Relaxed structures from a DFT study of interstitial Ga near the interface of amorphous SiO2 on amorphous InGaZnO4 (model 2)

They can include metastable forms and reference structures, such as a clean host or a free molecule. Learned potentials proposed many of the starting structures, and made any amorphous part.

A periodic cell (Ga41In40O300Si70Zn40, charge +2, net moment 1 μB), relaxed in HSE06:
491
Lattice="11 11 0 -11 11 0 0 0 26.7144" pbc="T T T"
O 4.596 14.357 0.031
In -2.658 16.601 0.001
O -7.363 8.99 0.14
In -0.006 9.008 0.113
O 3.875 9.108 0.074
O -4.032 12.32 0.119
Zn -1.978 12.093 0.195
Ga 0.056 19.762 0.356
O 6.307 12.219 0.467
O -3.631 14.788 0.472
Zn -0.451 3.303 0.569
Zn 5.27 10.54 0.562
Zn -0.364 14.467 0.627
O 7.143 14.688 0.601
O -4.269 6.762 0.704
O 6.7 6.776 0.696
O 6.844 9.369 0.791
O -4.178 9.333 0.894
O 10.032 10.349 0.897
Zn -5.111 10.995 0.883
Ga -8.385 10.522 1.039
O -1.23 10.538 1.012
Zn 2.793 7.735 1.237
Zn 2.734 18.546 1.194
Ga 2.309 10.76 1.33
O -1.149 7.875 1.446
O -1.103 18.748 1.381
O -1.707 2.215 1.67
Zn 2.288 2.651 1.656
O 3.993 6.35 1.728
Zn 2.24 13.737 1.704
O 3.998 17.228 1.717
O 1.452 20.185 1.694
O 1.502 9.206 1.835
O -6.732 11.01 1.781
Zn 7.734 11.958 1.76
O -1.536 13.355 1.755
O 4.028 11.026 1.914
O 0.788 3.992 1.954
O -2.015 5.329 2.028
O -2.001 16.299 2.035
O -9.313 11.873 2.064
O 0.828 15.201 2.062
Zn -0.339 0.762 2.212
Zn -0.249 6.409 2.244
In 8.53 9.064 2.218
In -2.473 9.243 2.27
O 1.45 12.075 2.275
Zn -0.206 17.269 2.306
In 5.77 6.643 2.596
In -5.247 6.685 2.577
Zn -0.575 11.794 2.565
In -3.113 14.402 2.599
In -3.061 3.54 2.706
O 1.488 6.828 2.92
O -7.565 14.416 2.936
O 1.543 17.862 2.862
O 3.428 14.385 2.993
In 2.9 5.354 3.246
O 8.664 10.898 3.174
In 2.898 16.332 3.288
O 7.498 7.625 3.427
O -3.547 7.692 3.438
O -4.445 13.048 3.401
O 6.624 13.016 3.378
Ga -6.452 10.291 3.471
Ga 4.465 10.278 3.55
O -2.118 10.838 3.553
O -4.249 16.07 3.642
Ga 1.598 19.588 3.584
O -4.217 5.13 3.679
Ga 1.579 8.556 3.681
O -7.518 8.811 3.703
Ga -2.501 6.1 3.777
O 3.474 8.76 3.795
O -4.666 10.214 3.787
Ga -2.483 16.931 3.807
In 0.148 3.6 3.875
O 6.254 10.192 3.851
In 0.092 14.629 3.923
Zn -6.262 13.444 3.966
Zn 4.745 13.421 3.976
O 0.1 1.581 4.071
Zn -9.12 11.812 4.199
O -1.794 4.04 4.383
O 4.461 6.303 4.434
O -0.913 6.703 4.403
Zn 1.834 11.89 4.417
O 0.063 12.679 4.39
O -1.878 15.043 4.377
O 4.467 17.336 4.421
O -0.871 17.622 4.352
O -7.181 11.655 4.474
Ga -3.71 11.704 4.46
O 0.802 20.991 4.524
O 0.88 10.012 4.631
O 3.821 11.671 4.572
Ga 7.181 11.661 4.581
Zn 10.043 11.102 5.035
O 1.55 4.668 5.077
Zn -4.13 8.729 5.132
Zn 6.863 8.664 5.128
O 1.565 15.697 5.098
Zn -1.015 11.033 5.225
Ga -5.272 16.151 5.33
Ga 5.731 16.193 5.348
Ga 3.697 7.741 5.501
Ga -7.31 7.779 5.459
O -6.467 14.684 5.545
O 4.553 14.704 5.543
O 1.762 18.814 5.493
O 1.755 7.773 5.562
O 8.614 12.311 5.588
O -2.435 12.343 5.678
O 8.406 9.554 5.945
O -5.99 9.05 5.963
O 5.024 9.022 6.021
Ga 2.761 3.64 6.14
In 0.208 6.366 6.14
O 6.637 6.743 6.106
O -2.652 9.56 6.092
In 0.232 17.377 6.124
O -4.37 6.746 6.153
O -8.706 12.841 6.21
Ga 2.778 14.665 6.161
O -4.867 11.973 6.256
O 6.173 11.976 6.275
O 2.308 12.871 6.293
In -1.992 3.257 6.375
O -3.963 4.23 6.394
In -2.003 14.242 6.405
O -3.98 15.233 6.407
Ga 1.055 20.509 6.41
Ga 1.069 9.497 6.487
In -6.735 11.105 6.505
In 4.306 11.057 6.564
O 10.975 11.008 6.837
O 3.949 6.68 7.044
O -0.014 10.989 6.951
O 3.927 17.718 7.013
O -1.47 5.315 7.089
O -1.469 16.323 7.063
O -8.341 9.904 7.22
O -0.142 3.038 7.337
Ga -3.273 5.803 7.334
O 2.681 9.878 7.274
Zn -3.178 11.404 7.33
Zn 7.927 11.449 7.324
Zn -4.852 13.699 7.289
Zn 6.16 13.729 7.311
Ga -3.271 16.809 7.3
Ga 0.863 1.506 7.384
Ga 0.846 12.526 7.43
O -0.16 14.05 7.401
O -0.141 19.342 7.397
Zn 5.55 7.722 7.523
Zn -5.471 7.763 7.495
O -0.149 8.334 7.457
Ga -1.965 19.852 7.504
Ga -1.971 8.841 7.606
O 2.804 4.127 7.893
O 2.836 15.163 7.907
O -2.973 13.292 8.145
O 8.057 13.308 8.111
O 1.035 6.094 8.174
O 1.034 17.109 8.153
O -2.803 18.422 8.294
Ga 2.936 5.966 8.377
O -2.806 7.394 8.355
Ga 2.947 17.006 8.373
Zn -0.07 4.519 8.618
O -6.633 11.642 8.575
O 4.392 11.623 8.601
Zn -0.076 15.546 8.639
O 8.377 10.133 8.705
O -2.661 10.126 8.788
Zn -7.698 13.522 8.888
Zn 3.304 13.544 8.897
O -5.605 8.771 9.047
O -5.607 14.082 9.014
O 5.389 14.076 9.023
O -3.847 16.301 9.04
O -3.824 5.243 9.066
O 5.403 8.755 9.061
In -7.49 9.722 9.148
O -9.388 12.479 9.059
O 1.633 12.49 9.09
Ga 0.632 7.828 9.245
In 3.521 9.703 9.191
Ga 0.632 18.837 9.202
O 2.538 7.742 9.545
O 2.539 18.749 9.512
Ga -2.409 2.715 9.815
O 4.15 5.771 9.809
Ga -2.316 6.189 9.832
Ga -2.41 13.697 9.828
O 4.175 16.802 9.801
Ga -2.325 17.208 9.795
Ga -5.36 15.671 9.913
Ga 5.636 15.666 9.933
Zn 9.803 10.567 9.994
O 0.482 20.587 10.008
O -1.062 1.506 10.15
O -1.517 4.392 10.126
O 0.47 9.582 10.053
Zn -1.213 10.572 10.051
O -1.542 15.403 10.127
O -0.71 7.088 10.238
O -1.051 12.509 10.175
O -0.715 18.099 10.194
In -4.024 8.953 10.333
In 6.979 8.958 10.331
In -5.731 12.362 10.401
In 5.248 12.355 10.431
Ga 0.665 1.986 10.529
Ga 0.672 12.993 10.548
O 1.026 3.786 10.883
O -7.319 13.635 10.851
O 3.687 13.659 10.863
O 1.025 14.799 10.881
O -7.552 10.562 11.034
Ga 3.676 7.068 11.148
O 3.462 10.567 11.066
O -3.655 13.146 11.107
O 7.343 13.17 11.087
Ga 3.69 18.081 11.142
O -3.156 7.129 11.189
O -3.153 18.144 11.163
O -4.944 10.655 11.289
O 6.082 10.656 11.291
O -2.329 9.731 11.529
O 8.692 9.742 11.482
Ga 2.723 3.889 11.686
In -9.462 10.105 11.722
Ga 2.715 14.903 11.697
O -5.065 15.757 11.732
In 1.54 10.109 11.75
O 5.918 15.758 11.754
Zn -0.43 4.666 11.932
O -5.715 7.886 11.873
O 5.278 7.872 11.872
Zn -0.447 15.664 11.92
O 0.9 1.093 12.103
O 0.908 12.1 12.122
O 2.988 5.659 12.246
O 2.996 16.672 12.246
In -1.365 18.956 12.223
In -1.377 7.954 12.26
O 2.68 8.251 12.274
O 2.679 19.254 12.251
In 7.623 11.416 12.415
In -3.427 11.386 12.467
In -6.646 9.657 12.744
Zn -4.072 14.396 12.669
Zn 6.914 14.395 12.684
O -0.251 6.314 12.829
In -4.331 6.424 12.79
In 4.351 9.631 12.768
O -0.242 17.32 12.797
In -4.323 17.419 12.767
Zn 1.439 7.035 13.179
Zn 1.448 18.032 13.16
O 0.286 9.057 13.296
O 0.284 20.067 13.266
O 2.599 3.404 13.455
O 6.198 12.816 13.473
O -4.806 12.85 13.5
O 2.595 14.422 13.465
O -0.668 3.448 13.626
O -2.93 4.716 13.573
O -0.655 14.436 13.605
O -2.911 15.716 13.554
O -2.858 7.578 13.846
O -8.568 10.462 13.777
O 2.421 10.473 13.796
O 8.963 11.694 13.84
O -2.846 18.578 13.806
In 0.949 2.102 13.896
O -2.08 11.586 13.897
In 0.963 13.097 13.915
O -5.401 10.491 14.141
O 5.573 10.463 14.167
In 3.469 5.066 14.27
In 3.463 16.084 14.281
O -5.735 6.23 14.417
O 5.285 6.196 14.404
Si 1.12 9.839 14.484
Si 1.12 20.844 14.457
Si -1.83 4.074 14.604
Si -1.813 15.067 14.581
Si 5.618 11.971 14.74
Si -5.381 11.989 14.754
O 0.151 11.043 15.013
O -10.84 11.062 14.97
O 2.175 6.49 15.053
Si 9.521 10.963 15.129
O 2.157 17.502 15.061
Si -1.485 10.9 15.191
O -6.836 12.527 15.224
O 4.179 12.55 15.213
O 8.979 9.47 15.317
Si -2.822 19.086 15.341
Si -2.862 8.063 15.39
O -1.958 9.386 15.436
O -2.653 13.975 15.433
O -2.688 3.006 15.475
O -7.001 8.245 15.596
O 4.039 8.213 15.589
O 1.651 2.43 15.741
Si 5.31 7.215 15.698
Si -5.722 7.258 15.706
O 1.443 8.891 15.742
O -1.114 15.986 15.742
O 1.407 19.901 15.729
O -1.13 4.988 15.769
O 6.617 8.116 15.797
O -4.437 8.194 15.78
O 1.668 13.441 15.753
Si 2.533 7.748 16.024
O -4.401 12.133 16.048
O 6.607 12.103 16.027
Si 2.501 18.766 16.032
Si -7.824 13.393 16.136
Si 3.196 13.409 16.14
O 3.872 3.973 16.161
O 3.892 14.991 16.164
O -2.308 7.097 16.537
O -1.83 11.719 16.529
O 9.193 11.75 16.489
Si -3.004 12.818 16.496
Si 7.981 12.81 16.501
O -2.099 18.213 16.468
O 5.097 6.206 16.943
O -5.928 6.247 16.953
Si -1.592 5.783 17.107
Si -1.569 16.82 17.056
Si 4.674 4.726 17.415
Si 4.702 15.748 17.414
O 2.57 7.464 17.595
O 2.537 18.501 17.608
O -7.785 12.922 17.669
O 3.241 12.936 17.67
O -5.045 14.876 17.803
O 6.018 14.934 17.756
O -2.736 16.058 17.868
O -2.6 4.934 18.041
O 7.94 13.321 18.032
O -3.007 13.407 17.999
O -0.41 6.253 18.106
O -0.422 17.16 18.148
O -10.197 11.778 18.436
O 0.83 11.778 18.423
Si -3.573 3.756 18.537
Si -3.573 14.829 18.475
O 3.706 4.809 18.675
O 3.753 15.775 18.691
Si -8.912 12.754 18.799
Si 2.106 12.755 18.794
Si 2.62 7.908 19.145
Si 2.618 18.891 19.172
O 1.478 3.176 19.257
O -1.061 9.795 19.262
O 1.49 14.168 19.269
O -1.071 20.777 19.3
O -7.966 9.428 19.43
O 3.03 9.451 19.353
Si 10.936 11.038 19.59
Si -0.062 11.054 19.576
Si -0.104 6.579 19.668
Si -0.096 17.512 19.7
O 1.186 7.535 19.757
O 1.189 18.479 19.781
O 3.706 7.06 19.969
O -8.044 12.052 19.979
O 2.98 12.052 19.971
O 3.719 18.03 19.959
O -3.734 3.747 20.137
Si 3.845 5.474 20.15
O -3.614 14.908 20.079
Si 3.851 16.446 20.166
O -0.968 1.11 20.433
O 0.155 5.16 20.423
O -1.249 7.447 20.427
O -0.978 12.14 20.377
O -1.242 18.403 20.446
Si -8.362 10.565 20.519
Si 2.639 10.559 20.474
O 0.152 16.106 20.482
Si 1.3 4.034 20.612
Si -1.635 9.008 20.601
O -9.959 10.476 20.641
O 1.047 10.491 20.631
Si -1.607 19.964 20.634
Si 1.313 14.982 20.651
O -5.718 16.272 20.784
O 5.262 16.233 20.85
O 2.676 4.79 21.02
O 7.814 9.044 21.041
O -3.221 9.073 20.966
O 2.673 15.777 21.031
Si -4.437 15.495 21.337
Si 6.529 15.436 21.404
O 0.991 2.941 21.762
O -1.096 9.981 21.844
Si -1.506 11.594 21.815
O 1.073 13.862 21.792
O 3.328 10.319 21.89
O -3.121 11.549 21.947
Si 9.571 11.531 21.87
O -1.044 20.913 21.892
O -7.729 10.403 21.968
O -3.501 5.488 22.113
O 7.963 11.514 22.073
Si -3.659 10.022 22.233
O -4.979 14.284 22.248
O -3.546 16.551 22.156
O -5.249 9.936 22.292
Si 7.399 9.992 22.309
O 5.816 9.944 22.395
O 5.997 14.334 22.454
Si 4.477 10.632 22.949
Si -6.516 10.627 22.989
O -0.862 12.524 22.963
O -0.725 1.388 23.052
Si 0.627 2.31 23.173
O 4.748 12.188 23.205
Si 0.554 13.275 23.189
O -6.15 12.167 23.291
O -1.319 4.946 23.407
Si -2.679 5.841 23.449
O -2.102 7.356 23.384
O -1.373 15.831 23.396
Si -2.665 16.811 23.474
O -1.923 18.29 23.466
Si -5.605 13.647 23.567
O -3.093 9.678 23.724
Si 5.255 13.633 23.678
O 8.005 9.607 23.794
O -9.302 12.359 23.94
O 1.454 12.229 24.064
O 3.915 14.414 24.222
O -6.89 14.482 24.157
O 0.602 14.512 24.226
O 0.538 3.481 24.26
O 0.842 17.091 24.256
O 0.932 6.012 24.399
Si -2.076 8.61 24.403
O -6.919 9.933 24.379
O 4.058 9.967 24.351
Si -0.205 4.869 24.543
Si -0.203 15.866 24.486
Si -2.004 19.523 24.484
O 3.213 7.454 24.715
O -4.456 13.698 24.717
O 3.152 18.444 24.728
O -3.493 5.518 24.782
O -3.467 16.578 24.823
O -0.659 9.14 24.892
O 6.279 13.54 24.942
O -0.68 20.221 25.158
O 5.716 8.189 25.289
Si -6.929 8.648 25.342
Si 4.149 8.649 25.262
Si 1.983 17.498 25.321
Si 2.119 6.46 25.396
O -5.381 8.173 25.429
Si -9.411 12.37 25.568
Si 3.644 3.687 25.685
Si 1.209 12.318 25.675
Si 3.366 14.651 25.718
O -2.789 8.066 25.787
In 9.589 11.263 25.76
O -2.738 18.972 25.838
O 2.947 5.12 25.888
O 2.667 16.096 25.875
O -0.757 15.886 26.03
O 0.092 1.71 26.139
O -0.843 4.793 26.055
O -8.99 10.943 26.092
O 2.532 2.575 26.227
O -0.246 12.829 26.151
O 1.616 10.904 26.343
O 2.283 13.502 26.291
Si -4.56 13.794 26.327
Si -4.216 8.116 26.521
Si 6.781 8.091 26.48
Si 6.094 13.718 26.548
O 1.26 18.284 26.548
O 1.432 7.256 26.617
O -6.101 14.268 26.643
In -2.792 5.454 26.689

A periodic cell (Ga41In40O300Si70Zn40, charge +1), relaxed in HSE06:
491
Lattice="11 11 0 -11 11 0 0 0 26.7144" pbc="T T T"
In -2.788 5.422 0.024
In -2.631 16.498 0.018
O -7.417 9.006 0.136
In -0.038 9.014 0.056
O -4.089 12.302 0.122
O 1.388 18.026 0.06
Zn -2.031 12.083 0.21
O 6.284 12.208 0.224
Zn -0.405 3.208 0.5
Zn 5.231 10.559 0.452
O 7.108 14.646 0.55
O -3.702 14.771 0.518
Ga 0.337 19.54 0.502
O -4.231 6.769 0.741
Zn -0.332 14.436 0.664
O -4.064 17.801 0.719
Zn 8.057 12.06 0.826
O 6.612 9.266 0.873
O 9.287 10.665 0.893
Zn -5.14 10.982 0.93
O -4.215 9.316 0.968
O -1.267 10.518 1.002
Ga -8.385 10.578 1.048
Zn 2.798 7.733 1.137
Ga 2.329 10.71 1.228
Zn 2.908 18.562 1.31
O -1.13 7.847 1.415
O -1.028 18.903 1.558
O -1.696 2.298 1.666
Zn 2.211 2.651 1.662
O 4.07 6.439 1.689
Zn 2.273 13.677 1.746
O 1.536 9.168 1.789
O -1.554 13.336 1.759
O 4.084 17.172 1.765
O 1.588 20.182 1.822
O 0.758 4.016 1.927
O -6.749 10.998 1.852
O 4.034 11.014 1.856
O -2.034 5.288 2.044
O -9.448 11.871 2.029
O 0.876 15.13 2.078
O -1.927 16.291 2.058
Zn -0.218 6.379 2.211
In 8.434 9.201 2.242
O 1.459 12.006 2.215
In -2.451 9.203 2.286
Zn -0.548 0.778 2.388
Zn -0.201 17.331 2.407
Zn -0.562 11.766 2.54
In -5.181 6.67 2.64
In 5.844 6.717 2.568
In -3.1 14.395 2.641
In -3.107 3.465 2.718
O 1.539 6.807 2.878
O -7.558 14.419 2.868
O 1.585 17.834 2.939
O 3.45 14.341 3.038
In 2.979 5.373 3.202
In 2.935 16.291 3.317
O -4.445 13.032 3.41
O 6.609 13.031 3.445
O 7.538 7.644 3.457
O -3.483 7.656 3.49
Ga -6.44 10.265 3.531
Ga 4.546 10.288 3.483
O 8.937 10.807 3.5
Ga 1.642 8.546 3.635
O -2.101 10.817 3.557
O -4.216 16.087 3.625
O -4.204 5.098 3.716
O -7.441 8.744 3.75
Ga 1.666 19.556 3.678
Ga -2.452 6.012 3.807
O 3.531 8.776 3.774
O -4.652 10.195 3.827
O 6.349 10.18 3.784
Ga -2.463 16.947 3.815
In 0.153 3.66 3.871
Zn -6.276 13.438 3.937
In 0.115 14.613 3.938
Zn 4.788 13.398 4.039
Zn -9.126 11.773 4.121
O 0.162 1.653 4.166
O -1.803 4.037 4.392
O 4.507 6.316 4.406
O -0.84 6.636 4.376
Zn 1.872 11.842 4.366
O 0.105 12.649 4.359
O -1.857 15.024 4.394
O -0.856 17.599 4.416
O 3.848 11.634 4.54
O -7.203 11.656 4.477
Ga -3.7 11.69 4.468
Ga 7.34 11.654 4.465
O 4.489 17.3 4.469
O 0.912 9.985 4.597
O 0.922 20.995 4.596
O 1.587 4.665 5.09
Zn 6.9 8.686 5.145
Zn 10.091 11.099 5.125
O 1.576 15.673 5.13
Zn -4.115 8.708 5.167
Zn -0.988 11.039 5.21
Ga -5.241 16.154 5.315
Ga 5.757 16.165 5.386
Ga -7.261 7.748 5.513
Ga 3.739 7.75 5.476
O 1.798 7.765 5.534
O -6.458 14.703 5.494
O 8.641 12.338 5.641
O 4.571 14.686 5.596
O 1.801 18.789 5.565
O -2.424 12.332 5.679
O 5.066 9.019 6.005
O -5.973 9.05 6.014
In 0.264 6.347 6.131
O 6.665 6.725 6.122
O -2.641 9.563 6.114
O 8.353 9.566 6.09
Ga 2.797 3.648 6.158
O -4.346 6.74 6.179
Ga 2.793 14.639 6.181
In 0.26 17.353 6.168
O -4.873 11.973 6.274
O 6.196 11.957 6.264
O 2.34 12.841 6.288
In -1.963 3.241 6.404
O -3.937 4.224 6.434
O -8.579 12.832 6.353
In -1.986 14.228 6.419
O -3.967 15.217 6.409
Ga 1.108 9.479 6.453
In 4.342 11.051 6.539
In -6.776 11.166 6.536
Ga 1.096 20.502 6.468
O -10.982 11.005 6.892
O 0.016 10.968 6.925
O 3.972 6.696 7.033
O -1.438 5.308 7.094
O -1.452 16.299 7.1
O 3.967 17.695 7.068
Ga -3.243 5.795 7.35
O -8.311 9.899 7.282
O 2.714 9.871 7.255
Zn -3.18 11.38 7.326
Zn 7.898 11.391 7.304
Zn -4.827 13.689 7.311
Zn 6.188 13.684 7.307
Ga -3.259 16.785 7.322
Ga 0.909 1.507 7.423
O -0.098 3.037 7.363
O -0.114 8.328 7.446
Ga 0.876 12.5 7.417
O -0.137 14.024 7.403
O -0.12 19.338 7.446
Zn 5.577 7.731 7.516
Zn -5.434 7.759 7.528
Ga -1.932 8.838 7.61
Ga -1.946 19.834 7.587
O 2.853 4.153 7.906
O 2.825 15.136 7.931
O 8.077 13.277 8.14
O 1.06 6.098 8.178
O -2.956 13.276 8.153
O 1.054 17.098 8.194
O -2.79 18.39 8.332
Ga 2.967 5.988 8.377
O -2.762 7.39 8.364
Ga 2.962 16.976 8.4
Zn -0.055 4.528 8.626
O -6.599 11.628 8.621
O 4.41 11.625 8.598
Zn -0.049 15.517 8.652
O -2.637 10.117 8.799
O 8.381 10.116 8.786
Zn -7.682 13.534 8.901
Zn 3.325 13.511 8.896
O -5.6 14.077 9.025
O 5.416 14.073 9.026
O -3.811 5.262 9.087
O -5.578 8.739 9.095
O 5.425 8.752 9.065
O -9.362 12.482 9.111
O 1.643 12.463 9.09
O -3.826 16.263 9.062
Ga 0.65 7.825 9.241
In -7.444 9.711 9.186
In 3.544 9.709 9.178
Ga 0.653 18.833 9.246
O 2.558 7.751 9.547
O 2.559 18.747 9.555
Ga -2.395 2.704 9.832
O 4.171 5.789 9.817
Ga -2.296 6.191 9.847
Ga -2.402 13.7 9.835
O 4.168 16.771 9.836
Ga -2.312 17.193 9.819
Ga -5.358 15.667 9.924
Ga 5.652 15.661 9.937
Zn 9.816 10.576 10.048
O -1.504 4.391 10.139
O 0.482 9.578 10.051
Zn -1.189 10.577 10.053
O -1.521 15.396 10.14
O 0.488 20.581 10.056
O -1.044 1.51 10.2
O -1.044 12.512 10.188
O -0.703 18.095 10.226
O -0.681 7.082 10.252
In -3.982 8.967 10.342
In 7.014 8.974 10.324
In -5.728 12.357 10.432
In 5.282 12.36 10.423
Ga 0.687 12.989 10.541
Ga 0.681 1.996 10.564
O 1.042 3.795 10.913
O 3.701 13.644 10.864
O -7.297 13.654 10.873
O 1.045 14.795 10.876
O -7.528 10.562 11.072
O 3.47 10.559 11.06
O -3.65 13.154 11.114
O 7.354 13.165 11.112
O -3.136 7.139 11.201
Ga 3.687 7.077 11.155
O -3.145 18.145 11.176
Ga 3.689 18.079 11.163
O -4.917 10.65 11.311
O 6.087 10.655 11.303
O -2.296 9.741 11.544
O 8.7 9.745 11.535
Ga 2.738 3.898 11.711
In 1.554 10.103 11.746
Ga 2.74 14.904 11.689
O -5.079 15.763 11.747
In -9.443 10.114 11.753
O 5.926 15.758 11.762
Zn -0.421 4.675 11.942
O -5.717 7.875 11.901
O 5.282 7.877 11.889
Zn -0.424 15.67 11.917
O 0.921 1.102 12.138
O 0.918 12.092 12.114
In -1.36 18.955 12.245
O 2.998 5.672 12.261
In -1.361 7.955 12.271
O 2.685 8.255 12.282
O 2.987 16.673 12.258
O 2.686 19.257 12.287
In 7.614 11.411 12.45
In -3.396 11.404 12.462
Zn -4.094 14.396 12.674
Zn 6.919 14.397 12.693
In -4.328 6.427 12.793
In -6.634 9.643 12.775
In 4.368 9.644 12.763
O -0.238 17.316 12.821
In -4.322 17.428 12.774
O -0.242 6.316 12.854
Zn 1.449 7.043 13.193
Zn 1.444 18.047 13.189
O 0.295 9.062 13.305
O 0.286 20.069 13.294
O 2.611 3.421 13.482
O -4.809 12.838 13.501
O 6.187 12.833 13.494
O 2.608 14.417 13.457
O -2.921 15.714 13.538
O -0.661 3.454 13.641
O -2.923 4.725 13.572
O -0.665 14.425 13.583
O -2.86 7.59 13.846
O -8.569 10.469 13.809
O 2.429 10.482 13.797
O -2.845 18.582 13.825
In 0.96 2.115 13.923
O -2.059 11.641 13.893
O 8.952 11.7 13.875
In 0.967 13.103 13.895
O -5.414 10.485 14.178
O 5.58 10.478 14.176
In 3.478 5.09 14.287
In 3.454 16.088 14.285
O -5.74 6.231 14.425
O 5.294 6.217 14.423
Si 1.129 9.851 14.487
Si 1.116 20.852 14.484
Si -1.828 4.084 14.607
Si -1.822 15.06 14.557
Si -5.384 11.989 14.764
Si 5.611 11.984 14.757
O -10.844 11.071 14.998
O 0.157 11.054 15.012
O 2.184 6.511 15.082
O 2.154 17.503 15.088
Si -1.48 10.934 15.184
Si 9.517 10.971 15.161
O -6.83 12.544 15.242
O 4.167 12.545 15.24
O 8.986 9.473 15.35
Si -2.867 8.091 15.382
O -1.991 9.432 15.408
O -2.669 13.992 15.435
Si -2.82 19.092 15.358
O -2.692 3.018 15.475
O -7.006 8.244 15.618
O 4.044 8.239 15.603
Si 5.314 7.24 15.714
Si -5.727 7.257 15.714
O 1.651 13.461 15.736
O -1.115 15.986 15.7
O 1.661 2.45 15.766
O -1.138 5.006 15.771
O 6.621 8.14 15.816
O -4.439 8.189 15.789
O 1.448 8.913 15.754
O 1.401 19.905 15.752
Si 2.541 7.775 16.047
O 6.599 12.124 16.045
O -4.398 12.136 16.054
Si 3.175 13.418 16.143
Si 2.493 18.77 16.058
O 3.889 3.996 16.169
Si -7.812 13.418 16.155
O 3.88 14.994 16.166
O -2.265 7.154 16.527
O -1.822 11.747 16.527
O 9.182 11.767 16.515
Si -3.009 12.834 16.5
Si 7.975 12.833 16.513
O -2.11 18.198 16.478
O -5.927 6.247 16.962
O 5.093 6.235 16.961
Si -1.551 16.8 17.026
Si -1.605 5.812 17.098
Si 4.678 4.752 17.43
Si 4.664 15.76 17.427
O 2.58 7.517 17.622
O 2.521 18.523 17.636
O -7.77 12.968 17.693
O 3.178 12.953 17.677
O -5.034 14.916 17.822
O 5.956 14.931 17.817
O -2.69 16.041 17.883
O -2.67 4.992 17.993
O -3.022 13.41 18.008
O 7.93 13.371 18.032
O -0.426 6.249 18.114
O -0.349 17.113 18.06
O 0.714 11.832 18.344
O 0.81 0.817 18.395
Si -3.599 3.799 18.537
Si -3.565 14.839 18.495
O 3.695 4.825 18.679
O 3.668 15.828 18.666
Si -8.928 12.794 18.797
Si 1.997 12.784 18.759
O -1.003 20.753 19.044
O 1.446 3.213 19.247
Si 2.615 7.924 19.184
O -1.226 9.843 19.183
O 1.396 14.208 19.226
Si 2.54 18.925 19.2
O 3.014 9.461 19.444
O -8.043 9.459 19.462
Si 10.896 11.047 19.495
Si -0.2 11.09 19.47
Si -0.161 17.52 19.622
Si -0.131 6.6 19.672
O 1.173 7.534 19.767
O 1.09 18.525 19.774
O 3.701 7.062 19.993
O -8.084 12.088 19.991
O 2.82 12.073 19.962
O 3.617 18.055 20.01
O -3.712 3.826 20.141
O -3.617 14.918 20.099
Si 3.822 5.473 20.163
Si 3.78 16.468 20.154
O -1.423 18.386 20.184
O 9.888 12.033 20.302
O -1.073 12.185 20.306
Si -1.756 19.968 20.285
O 0.109 5.185 20.439
O -1.282 7.495 20.391
O 7.629 9.188 20.425
Si -1.721 9.044 20.548
O 0.89 10.45 20.485
Si -8.443 10.612 20.536
Si 2.479 10.587 20.483
O 0.088 16.145 20.462
Si 1.256 4.054 20.613
O -10.043 10.546 20.632
Si 1.238 15.005 20.622
O -5.75 16.234 20.804
O 5.221 16.265 20.777
O -3.3 9.076 20.938
O 2.634 4.808 21.019
O 2.617 15.766 21.014
Si -4.463 15.469 21.363
Si 6.464 15.462 21.379
O 9.746 9.784 21.622
O 5.465 10.259 21.553
Si 7.041 10.014 21.716
Si -1.602 11.641 21.745
O 0.988 13.874 21.75
O 0.944 2.965 21.754
O -1.187 10.03 21.783
Si 9.438 11.411 21.75
O 7.823 11.448 21.882
O -3.216 11.579 21.868
O -7.815 10.459 21.989
O 2.98 10.463 21.997
O -3.635 5.496 22.192
O -5.325 9.96 22.235
Si -3.733 10.051 22.189
O -5.002 14.231 22.245
O -3.609 16.524 22.21
O 5.858 14.305 22.322
Si 4.403 10.65 22.709
O -0.785 1.294 22.855
O -0.972 12.578 22.896
Si -6.574 10.623 22.989
Si 0.503 2.231 23.098
O 7.153 9.23 23.13
Si 0.46 13.295 23.148
O 4.751 12.127 23.232
O -1.394 5.03 23.408
O -2.232 7.42 23.363
O -6.179 12.142 23.371
O -1.375 15.979 23.403
O -2.068 18.429 23.362
Si -2.765 5.895 23.485
Si -2.694 16.927 23.475
Si -5.631 13.636 23.585
Si 5.196 13.616 23.595
O -3.159 9.752 23.688
O -9.356 12.369 23.888
Si 8.425 8.811 24.038
O 4.399 9.745 24.029
O 1.321 12.216 24.021
O -6.909 14.502 24.143
O 0.268 3.341 24.231
O 9.383 10.074 24.198
O 3.825 14.326 24.153
O 0.542 14.536 24.176
O -6.959 9.83 24.325
O 0.933 5.857 24.381
Si -2.149 8.676 24.377
O 0.835 17.122 24.363
Si -0.287 4.804 24.528
Si -0.224 15.899 24.5
O 3.04 7.545 24.554
O -4.483 13.732 24.74
O -0.705 9.167 24.831
O 6.26 13.69 24.823
O 3.146 18.376 24.813
O -3.522 5.593 24.853
O -3.432 16.703 24.867
Si 4.107 8.62 25.124
Si 2.087 6.478 25.318
Si -6.948 8.616 25.361
Si 2.02 17.396 25.421
O 5.507 7.874 25.453
O -5.403 8.159 25.49
Si -9.368 12.476 25.519
O 8.043 8.407 25.587
Si 1.095 12.276 25.635
Si 3.625 3.775 25.663
Si 3.304 14.523 25.661
O 3.082 5.273 25.841
O -2.821 8.182 25.793
In -0.533 21.422 25.848
O 2.666 15.97 25.863
O -0.759 15.836 26.048
O 0.111 1.485 26.117
O -0.874 4.736 26.058
O -8.565 11.238 26.081
O -0.337 12.834 26.12
O 2.351 2.839 26.153
O 2.225 13.397 26.247
O 1.464 10.851 26.3
Si 6.05 13.746 26.43
Si -4.621 13.779 26.352
Si 6.733 8.081 26.46
O 1.398 7.252 26.553
Si -4.222 8.123 26.564
O 3.725 9.295 26.553
O -6.176 14.235 26.636
O 4.533 14.267 26.693
